Simulation summary

At the GGA-PBEsol level, Nb2WSiGe5 (C2) shows an elastic-constant Debye temperature T_D of 492.1 K.

According to GGA-PBEsol, Y3Ni4As4 (Immm) has an elastic-constant Debye temperature T_D of 393.2 K.

At the MACE-MPA-0 (machine-learned potential) level, Ga4Al2AsSb5 (C2) shows an elastic-constant Debye temperature T_D of 251.3 K.

At the r²SCAN level, Mg2Hg2SSe3 (P3m1) shows an elastic-constant Debye temperature T_D of 186.8 K.

According to GGA-PBEsol, Ru3Pt2Ni (C2/m) has an elastic-constant Debye temperature T_D of 452.9 K.

At the GGA-PBEsol level, NiPtSi4 (P2_12_12) (on the lattice of NiPtGe4) shows an elastic-constant Debye temperature T_D of 383.1 K.

At the HSE level, TiSiO4 (Cmmm) shows an elastic-constant Debye temperature T_D of 987.8 K.

According to LDA, CsRbSn2O3 (R-3m) has an elastic-constant Debye temperature T_D of 249.1 K.